First-principles data

r2SCAN+rVV10 predicts that the band of the bend of OH bonded to Ga (5 modes per cell) at the reacting site before the step O-H* + MoO2Cl2 → O-MoO2Cl* + HCl on GaAs(110), with one OH on each top Ga and one H on each top As (1.4 nm² cell) has an intensity-weighted mean harmonic frequency of 854 cm^-1 and a harmonic wavenumber after deuteration (H → D) of 612 cm^-1.
PBEsol predicts that the band of the umbrella of CH3 bonded to In (2 modes per cell) at the reacting site after the step O-SiMe3* + InMe3 → O-InMe2* + SiMe4 (earlier: SiMe3(NMe2) binds at O-H and loses NMe2 as HNMe2) on α-cristobalite SiO$_2$(101) surface with 4.9 single silanol groups per nm² (1.6 nm² per periodic cell) (remark: such values missed their lab check in r2SCAN+rVV10; another conformer than in r2SCAN+rVV10; the product may have lower forms) has an intensity-weighted mean harmonic frequency of 1147 cm^-1.
HSE06 at r2SCAN's lattice gives an Y$_{Al}$-B$_{Al}$ pair in wurtzite AlN (charge +1, Cs symmetry, local vibrational mode: the 2nd highest of 2) a ν$_{harm}$ of 997 cm^-1.
PBEsol predicts that the band of the O-H stretch of OH bonded to Ga and In (one mode per cell) at the reacting site after the step O-SiH2(NHtBu)* + H2O → O-SiH2(OH)* + tBuNH2 (earlier: SiH2(NHtBu)2 binds at O-H and loses NHtBu as tBuNH2) on InGaZnO$_4$ (amorphous, surface OH: 6.9 nm⁻²) (1.2 nm² per periodic cell) (remark: such values missed their lab check in r2SCAN+rVV10; one small patch, and a learned potential made the glass; the product may have lower forms) has a ν̃_harm of 3628 cm^-1.
HSE06 at r2SCAN's lattice predicts that a Si$_{La}$-Al$_{La}$ pair in hexagonal La$_2$O$_3$ in No. 164 (charge -1, C1 symmetry, local vibrational mode: the highest of 7, mainly a stretch of O-Al) (remark: its lab check passed, but had no case like this; the structure may be metastable in r2SCAN) has a ν$_{harm}$ of 723 cm^-1.
rev-vdW-DF2 predicts that the band of the umbrella of CH3 bonded to Si (one mode per cell) at the reacting site after the step SiH3CH3(g) → SiH2CH3* + H* (at the two atoms of one dimer (bare Ge and bare Ge)) on clean Ge(001)-2×1 (2.6 nm² cell) (remark: the product may have lower forms) has a ν̃_harm of 1229 cm^-1.
HSE06 at r2SCAN's lattice predicts that a Si$_{Y}$-F$_{O}$ pair in cubic Y$_2$O$_3$ (charge -2, C1 symmetry, local vibrational mode: the highest of 2 found about its light atoms, mainly a stretch of O-Si) (remark: its lab check passed, but had no case like this; the structure may be metastable in r2SCAN) has a ν$_{harm}$ of 671 cm^-1.
r2SCAN predicts that a P$_{i}$ center in zinc-blende InP (charge +1, Cs symmetry, local vibrational mode: the 3rd highest of 7 found about its light atoms, mostly of atoms other than the defect's P) has a ν$_{harm}$ of 375 cm^-1 and a harmonic frequency calculated in the 64-atom host supercell with one k-point of 374 cm^-1.
r2SCAN+rVV10 gives the band of the symmetric stretch of H bonded to Mo and Si (mixed with the antisymmetric stretch of H bonded to Mo and Si; 2 modes per cell) at the reacting site after the step SiH4 → SiH3* + H* on bare Mo(110) (1.1 nm² cell) (remark: such values missed their lab check in r2SCAN+rVV10; the product may have lower forms) an intensity-weighted mean harmonic frequency of 1509 cm^-1 and a harmonic wavenumber after deuteration (H → D) of 1073 cm^-1.
PBEsol gives the band of the skeletal bend at CH bonded to two C and Ru (mixed with the antisymmetric Ru-C stretch of CH bonded to two C and Ru; one mode per cell) at the reacting site after the step O-H* + Ru(EtCp)(dmpd) → O-Ru(EtCp)* + Hdmpd (dmpd = 2,4-dimethylpentadienyl) on hydroxylated m-HfO$_2$($\bar{1}$11) (2.3 terminal OH and 2.3 μ-OH per nm²) (1.3 nm² per periodic cell) (remark: such values missed their lab check in r2SCAN+rVV10; the product may have lower forms) a ν̃_harm of 571 cm^-1.
RPBE gives a H$_{i}$-Mo$_{W}$ pair in 2H-WS$_2$ in No. 194 (2H polytype, at the measured lattice, charge 0, Cs symmetry, local vibrational mode: the highest of 4, mainly a stretch of S-H) (remark: rough, as the stretch pulls hard on its neighbours) a ν$_{harm}$ of 1900 cm^-1.
HSE06-D3(BJ) predicts that the band of the bend of NH bonded to two Si (mixed with the torsion of OH bonded to Si; the lower in wavenumber of 2 such; 2 modes per cell) at the reacting site before the step O-H* + HfCl4 → O-HfCl3* + HCl on β-Si$_3$N$_4$(0001) with 6.0 OH/nm² and 6.0 NH/nm² (1.5 nm² per periodic cell) (remark: such values missed their lab check in r2SCAN+rVV10) has an intensity-weighted mean harmonic frequency of 818 cm^-1.
RPBE at r2SCAN's lattice predicts that a H$_{i}$-Mg$_{Ga}$ pair in 3C-GaP (charge 0, Cs symmetry, local vibrational mode: the highest of 6, mainly a stretch of P-H) (remark: the cell may be too small; rough, as the stretch pulls hard on its neighbours) has a harmonic frequency calculated in the 64-atom host supercell with one k-point of 2288 cm^-1.
PBEsol gives the band of the torsion of CH3 bonded to Si (mixed with the torsion of CH3 bonded to N; one mode per cell) at the reacting site after the step SiMe3* → SiMe2* + Me* (earlier: SiMe3(NMe2) dissociates at its bond to NMe2) on clean Ru(0001) surface (1.0 nm² per periodic cell) (remark: such values missed their lab check in r2SCAN+rVV10; the product may have lower forms) a ν̃_harm of 361 cm^-1.
PBEsol gives the band of the O-H stretch of weakly hydrogen-bonded OH bonded to Al (one mode per cell) at the reacting site after the step O-H* + HfCl4 → O-HfCl3* + HCl on Al$_2$O$_3$ (amorphous, surface OH: 7.2 nm⁻²) (1.1 nm² per periodic cell) (remark: such values missed their lab check in r2SCAN+rVV10; one small patch, and a learned potential made the glass; other bonds also changed, which the equation doesn't show; the product may have lower forms) a ν̃_harm of 3643 cm^-1.
rev-vdW-DF2 gives the band of the N-C stretch of CH2 bonded to C and N (mixed with the N-C stretch of CH3 bonded to N; one mode per cell) at the reacting site after the step Si-H* + Hf(NEtMe)4 → Si-NEtMe* + HfH(NEtMe)3 on Si(100)-(2×1):H with one H bonded to each Si of every dimer (1.2 nm² per periodic cell) (remark: the product may have lower forms) a ν̃_harm of 1153 cm^-1.
r2SCAN predicts that a H$_{i}$-Be$_{Ga}$ pair in zinc-blende GaSb in No. 216 (charge 0, C3v symmetry, local vibrational mode: the highest of 4, mainly a stretch of Sb-H) (remark: rough, as the stretch pulls hard on its neighbours) has a ν$_{harm}$ of 1825 cm^-1, a harmonic frequency calculated in the 64-atom host supercell with one k-point of 1736 cm^-1 and a harmonic vibrational frequency of the deuterated defect (H → D) of 1295 cm^-1.
PBEsol predicts that the band of the symmetric Si-C stretch of CH3 bonded to Si (one mode per cell) at the reacting site after the step SiMe3(NMe2) → SiMe3* + NMe2* on bare InAs(110) (1.6 nm² per periodic cell) (remark: the product may have lower forms) has a ν̃_harm of 611 cm^-1.
HSE06 at r2SCAN's lattice predicts that N on O's site next to a vacancy of Zn in wurtzite ZnO in P63mc (charge +1, C1 symmetry, local vibrational mode: the highest of 3, mainly a stretch of O-N) (remark: its lab check passed, but had no case like this; the defect's name may not fit its relaxed structure) has a ν$_{harm}$ of 1605 cm^-1.
r2SCAN predicts that a Be$_{i}$-Cd$_{Ga}$ pair in wurtzite GaN (charge +1, C1 but nearly Cs symmetry, local vibrational mode: the 2nd highest of 7) has a ν$_{harm}$ of 824 cm^-1.
PBEsol predicts that the band of the wag of BH2 bonded to two Si (one mode per cell) at the reacting site after the step B2H6(g) → BH3* + BH3(g) (at the two atoms of one dimer (bare Si and bare Si)) on (001)-oriented Si$_{0.25}$Ge$_{0.75}$ (2×1 surface, H-capped apart from the active site) (2.5 nm² per periodic cell) (remark: the product may have lower forms) has a ν̃_harm of 732 cm^-1.
RPBE at r2SCAN's lattice predicts that a N$_{O}$-N$_{O}$ pair in rhombohedral LaAlO$_3$ in No. 167 (charge 0, C1 symmetry, local vibrational mode: the only one found about its light atoms) (remark: its lab check passed, but had no case like this) has a ν$_{harm}$ of 810 cm^-1.
PBEsol at r2SCAN's lattice gives a H$_{i}$-In$_{Cd}$ pair in zinc-blende CdTe in No. 216 (charge 0, C3v symmetry, local vibrational mode: the highest of 3, mainly a stretch of In-H) a harmonic frequency calculated in the 64-atom host supercell with one k-point of 1522 cm^-1.
PBEsol gives the band of the rock of CH3 bonded to N (mixed with the antisymmetric N-C stretch of CH3 bonded to N; the 4th highest in wavenumber of 4 such; one mode per cell) at the reacting site after the step SiMe3(NMe2) → SiMe3* + NMe2* on clean Au(111) surface (1.2 nm² per periodic cell) (remark: such values missed their lab check in r2SCAN+rVV10; the real surface's full reconstruction is left out; the product may have lower forms) a ν̃_harm of 997 cm^-1.
PBEsol at r2SCAN's lattice predicts that C on O's site next to Ti on Hf's site in HfZrO4 in Pc (polar orthorhombic phase, Hf and Zr in alternate (001) planes, charge -2, at a 4-fold site of O, C1 symmetry, local vibrational mode: the only one, mainly a stretch of Ti-C) (remark: its lab check passed, but had no case like this) has a ν$_{harm}$ of 845 cm^-1.
r2SCAN+rVV10 predicts that the band of the torsion of OH bonded to Ti (the lower in wavenumber of 2 such; 2 modes per cell) on hydroxylated anatase TiO$_2$(001) with 4.7 terminal OH groups per nm² (1.3 nm² per periodic cell) (remark: such values missed their lab check in r2SCAN+rVV10; the real surface's full reconstruction is left out) has an intensity-weighted mean harmonic frequency of 536 cm^-1 and a harmonic wavenumber after deuteration (H → D) of 391 cm^-1.
RPBE at r2SCAN's lattice gives Mg on Ga's site next to Si on Ga's site in β-Ga2O3 in C2/m (charge 0, at a 6-fold site of Ga and a 4-fold site of Ga, C1 symmetry, local vibrational mode: the 3rd highest of 4, mainly a stretch of O-Si) (remark: its lab check passed, but had no case like this) a ν$_{harm}$ of 848 cm^-1.
r2SCAN+rVV10 predicts that the band of the antisymmetric N-C stretch of CH3 bonded to N (mixed with the rock of CH3 bonded to N; the lower in wavenumber of 2 such; one mode per cell) at the reacting site after the step SiMe3* → SiMe2* + Me* (earlier: SiMe3(NMe2) dissociates at its bond to NMe2) on bare Ir(111) (1.0 nm² cell) (remark: such values missed their lab check in r2SCAN+rVV10; the product may have lower forms) has a ν̃_harm of 1011 cm^-1 and a harmonic wavenumber after deuteration (H → D) of 795 cm^-1.
HSE06 at r2SCAN's lattice gives a V$_{Zn}$-Li$_{Zn}$ pair in zinc-blende ZnSe in No. 216 (charge -1, Cs symmetry, local vibrational mode: the 2nd highest of 2) a harmonic frequency calculated in the 64-atom host supercell with one k-point of 354 cm^-1.
HSE06 at r2SCAN's lattice predicts that a H$_{i}$-F$_{O}$ pair in bromellite (BeO) (charge 0, Cs symmetry, local vibrational mode: the 3rd highest of 3, a bend or wag of H across its bonds to Be and Be) has a ν$_{harm}$ of 1242 cm^-1.